We ran PBEsol+U+V on VOF (vanadium(III) oxyfluoride) (Cm) (element: V) and found that its average linear-response Hubbard U is 6.21 eV, its average metal–ligand intersite Hubbard V from linear response is 1.25 eV and its fraction of d character at the top of the valence band in PBEsol+U+V is 50 %.